At the RPBE level, monoclinic Si2GeO6 (space group No. 5) shows a mixing energy relative to SiO2 and GeO2 in the P3221 structure of 12.32 meV/atom.